First-principles data

Calculations on Cr1 F6 In1 V1 in P312, #149 (at 300 K) with r2SCAN+U yield a median group speed of heat-carrying modes in the direction of best heat conduction of 1.5 km/s and a κ-weighted median phonon lifetime for transport along the most conductive direction of 1.6 ps.
With r2SCAN+SOC, we obtain for valence-band holes in half-Heusler TiIrSb (remark: The undoped crystal's own electrons and holes change the coefficient by 10 μV/K or more up to 10¹⁹ per cm³ at 900 K, and the second set's often at heavier doping and lower temperature too. Those values hang on the gap, and on giving electrons and holes the same relaxation time. HSE06 gives these bands a gap of 1.59 eV) an absolute Seebeck coefficient S(T = 900 K) at doping level N = 1e+18 cm⁻³ of 284 μV K⁻¹, an absolute Seebeck coefficient S(T = 900 K) at doping level N = 1e+19 cm⁻³ of 534 μV K⁻¹, an absolute Seebeck coefficient S(T = 900 K) at doping level N = 1e+20 cm⁻³ of 354 μV K⁻¹ and an absolute Seebeck coefficient S(T = 900 K) at doping level N = 1e+21 cm⁻³ of 184 μV K⁻¹.
With r2SCAN, we obtain for N8 Sc1 Zr6 in Fm-3m, #225 (remark: without LO-TO splitting) a highest-frequency Γ mode without LO–TO splitting of 605 cm^-1.
Calculations on valence-band holes in cubic Y2O3 with r2SCAN+SOC yield an absolute Seebeck coefficient S(T = 600 K) at doping level N = 1e+18 cm⁻³ of 810 μV K⁻¹, an absolute Seebeck coefficient S(T = 600 K) at doping level N = 1e+19 cm⁻³ of 612 μV K⁻¹, an absolute Seebeck coefficient S(T = 600 K) at doping level N = 1e+20 cm⁻³ of 413 μV K⁻¹ and an absolute Seebeck coefficient S(T = 600 K) at doping level N = 1e+21 cm⁻³ of 214 μV K⁻¹.
With HSE06+SOC, we obtain for conduction electrons in As7 Ga8 N1 in F-43m, #216 an absolute Seebeck coefficient S(T = 300 K) at doping level N = 1e+18 cm⁻³ of -45 μV K⁻¹, an absolute Seebeck coefficient S(T = 300 K) at doping level N = 1e+19 cm⁻³ of -64 μV K⁻¹ and an absolute Seebeck coefficient S(T = 300 K) at doping level N = 1e+20 cm⁻³ of -54 μV K⁻¹.
With r2SCAN, we obtain for Al2 Ca1 S4 in Pnma, #62 (at 600 K) an ω at 50% κ_ph accumulation of 58 cm^-1 and an ω at 90% κ_ph accumulation of 180 cm^-1.
Calculations on valence-band holes in Ca3 O5 Si1 in P63mc, #186 with HSE06+SOC yield an absolute Seebeck coefficient S(T = 900 K) at doping level N = 1e+18 cm⁻³ of 747 μV K⁻¹, an absolute Seebeck coefficient S(T = 900 K) at doping level N = 1e+19 cm⁻³ of 548 μV K⁻¹, an absolute Seebeck coefficient S(T = 900 K) at doping level N = 1e+20 cm⁻³ of 349 μV K⁻¹ and an absolute Seebeck coefficient S(T = 900 K) at doping level N = 1e+21 cm⁻³ of 140 μV K⁻¹.
With r2SCAN+U+rVV10 and HSE06, we obtain for NH4Fe(HCO2)Cl2 in C2/c, #15 a frequency ω of the strongest infrared-active mode of 3182 cm^-1, a maximum IR mode intensity of 1627 km/mol, a total intensity of the IR-active modes of 7468 km/mol and a highest polar LO phonon frequency of 3404 cm^-1.
Calculations on low-temperature 4H-SrMnO3 (at 600 K) with r2SCAN+U yield a κ_L along a in a single 100 nm grain of 1.8 W/m·K, a lattice contribution to the thermal conductivity along b within one grain of size 100 nm of 1.9 W/m·K and a grain-interior phonon thermal conductivity parallel to c at 100 nm grain size of 2.2 W/m·K.
Calculations on Au1 Ge1 La1 in P63mc, #186 with r2SCAN yield a ħω_p,a of 1.7 eV and a ħω_p,c of 0.90 eV.
With HSE06, we obtain for Cs2NaAl3F12 in R-3m an ε_∞ of 1.99, a refractive index n of 1.41, an optical anisotropy Δn of 0.004, a reflectivity below the band gap of 0.029 and an electronic polarisability of 15.4 Å³ per formula unit.
Calculations on spinel MgRh2O4 in Fd-3m with r2SCAN yield a pressure coefficient of the highest-frequency mode of 4.8 cm-1/GPa, a Grüneisen parameter of the highest-frequency mode of 1.46, a minimum mode Grüneisen parameter for frequencies at or above 50 cm-1 of -0.15 and a K of 188 GPa.
Calculations on Ge4 Li4 Sm3 in Immm, #71 with r2SCAN yield an rms displacement of Ge along the a axis at 298 K of 0.081 Å, an rms displacement u_rms of Ge along [010] at T = 298 K of 0.093 Å and an rms vibrational amplitude of germanium in the c direction at 298 K of 0.085 Å.
With r2SCAN+rVV10, we obtain for NpBr3 in P63/m an rms vibrational amplitude of neptunium in the c direction at 298 K of 0.090 Å, a Np RMS displacement ⊥ c at 298 K of 0.107 Å, an rms vibrational amplitude of bromine in the c direction at 298 K of 0.109 Å and a Br RMS displacement ⊥ c at 298 K of 0.111 Å.
Calculations on Cu2 Hg1 S1 Si1 Te3 in Cm, #8 with HSE06+SOC yield an intrinsic σ/τ along the most conductive axis at 600 K of 0.0041 ×10¹⁸ per Ω m s, an intrinsic σ/τ along the most conductive axis at 900 K of 0.077 ×10¹⁸ per Ω m s, an undoped conductivity-to-relaxation-time ratio in the second most conductive principal direction at 600 K of 0.0027 ×10¹⁸ per Ω m s, an undoped conductivity-to-relaxation-time ratio in the second most conductive principal direction at 900 K of 0.054 ×10¹⁸ per Ω m s, an undoped conductivity-to-relaxation-time ratio in the third most conductive principal direction at 600 K of 0.0019 ×10¹⁸ per Ω m s and an undoped conductivity-to-relaxation-time ratio in the third most conductive principal direction at 900 K of 0.038 ×10¹⁸ per Ω m s.
Calculations on B2 In1 O6 Y1 in R-3, #148 (at 600 K) with r2SCAN yield a κ_L along a in a single 100 nm grain of 4.3 W/m·K, a lattice contribution to the thermal conductivity along b within one grain of size 100 nm of 4.3 W/m·K and a grain-interior phonon thermal conductivity parallel to c at 100 nm grain size of 3.3 W/m·K.
Calculations on Se4 Te1 Zn5 in I-4m2, #119 with r2SCAN (remark: signs depend on the cell's orientation) yield a piezo coefficient d15 of 0.7 pC/N and a piezo coefficient d31 of 0.5 pC/N.
With r2SCAN+U, we obtain for In1 Mo1 O6 Sn1 in P42nm, #102 a magnetic moment of 0.00 μ_B/atom.
Calculations on Ca3 Mo1 N3 in Cmcm, #63 with r2SCAN (remark: may be too low, without LO-TO splitting) yield a maximum phonon frequency of 780 cm^-1.
With r2SCAN, we obtain for Cd1 Li2 O4 Si1 in Pmn21, #31 an elastic tensor component C44 of 29.7 GPa, an elastic tensor component C55 of 49.2 GPa and an elastic tensor component C66 of 52.1 GPa.
With HSE06, we obtain for Si 2p3/2 in O5 Si1 Zn2 in Imm2, #44 an E_B measured from E_VBM of 99.40 eV.
Calculations on conduction electrons in Ag2 Hg1 O4 Si1 in Fmm2, #42 with r2SCAN+SOC (remark: The undoped crystal's own electrons and holes change the coefficient by 10 μV/K or more up to 10¹⁹ per cm³ at 300 K, up to 10¹⁹ at 600 K and up to 10²⁰ at 900 K, and the second set's often at heavier doping and lower temperature too. Those values hang on the gap, and on giving electrons and holes the same relaxation time. r2SCAN usually makes a gap too narrow. HSE06 gives these bands a gap of 1.09 eV) yield a highest power factor normalised by the relaxation time at 300 K with a Seebeck coefficient of magnitude no less than 100 microvolts per K of 2.1 ×10¹⁰ W/(m K² s).
Calculations on K5 Te3 in I4/m, #87 with HSE06+SOC yield an undoped Seebeck coefficient at 600 K in the density-of-states scattering model of -706 μV K⁻¹ and an undoped Seebeck coefficient at 900 K in the density-of-states scattering model of -485 μV K⁻¹.
Calculations on Ag1 In1 Se4 Si1 in I-4, #82 with r2SCAN+rVV10 and r2SCAN yield an elastic tensor component C11 of 55.1 GPa, an elastic tensor component C12 of 28.5 GPa, an elastic tensor component C13 of 31.4 GPa, an elastic tensor component C33 of 51.9 GPa, an elastic tensor component C44 of 25.7 GPa and an elastic tensor component C66 of 28.3 GPa.
Calculations on O7 Pb1 Ti3 in P21/m, #11 with r2SCAN yield a fixed-lattice dE_CBM/dT at 300 K of -0.12 meV/K, a CBM ZPR (fixed lattice) of -262 meV and a CB edge energy shift ΔE_c at 300 K excluding lattice expansion of -278 meV.
Calculations on Cu1 In1 Sr1 Te3 in P21/m, #11 (at 300 K) with r2SCAN+rVV10 yield a 50% quantile of the κ_L-weighted phonon frequency distribution for a 100 nm grain size of 38 cm^-1 and a 90% quantile of the κ_L-weighted phonon frequency distribution for a 100 nm grain size of 94 cm^-1.
Calculations on Tl2CeBr5 in Pnma with r2SCAN+U yield a calculated bandgap energy of 1.97 eV.
With r2SCAN, we obtain for TaGe2 in P6222 an electron–phonon mass-enhancement parameter λ of 0.61, a percentage of the electron-phonon coupling constant λ from the three lowest branches of 28 %, a superconducting transition temperature of 3.0 K, a T_c^aniso of 3.0 K, a critical temperature T_c estimated with McMillan's equation of 3.2 K and an Allen–Dynes T_c of 3.3 K. Experimentally, it has a superconducting temperature of 1.93 K (C40, bulk specimen).
Calculations on K3 O8 P2 Tb1 in P21/m, #11 with r2SCAN yield a formation energy from the elements of -2.83 eV/atom.
With r2SCAN, we obtain for Ca2TaWN5 in Cmc21 (at 300 K) a κ_L along a in a single 100 nm grain of 6.9 W/m·K, a lattice contribution to the thermal conductivity along b within one grain of size 100 nm of 1.4 W/m·K and a grain-interior phonon thermal conductivity parallel to c at 100 nm grain size of 1.6 W/m·K.
With r2SCAN+SOC, we obtain for Ag2 S1 Sn1 Te2 in Cmc21, #36 (remark: The undoped crystal's own electrons and holes change the coefficient by 10 μV/K or more up to 10¹⁹ per cm³ at 300 K, up to 10²⁰ at 600 K and up to 10²⁰ at 900 K, and the second set's often at heavier doping and lower temperature too. Those values, of which some even have their sign reversed, hang on the gap, and on giving electrons and holes the same relaxation time. r2SCAN usually makes a gap too narrow. HSE06 gives these bands a gap of 0.52 eV) a n_i at 300 K of 3.9e+17 cm⁻³, a n_i at 600 K of 4.4e+18 cm⁻³ and a n_i at 900 K of 1.9e+19 cm⁻³.
Calculations on O2 Rb1 Y1 in R-3m, #166 (at 600 K) with r2SCAN yield an ω at 50% κ_ph accumulation of 96 cm^-1 and an ω at 90% κ_ph accumulation of 238 cm^-1.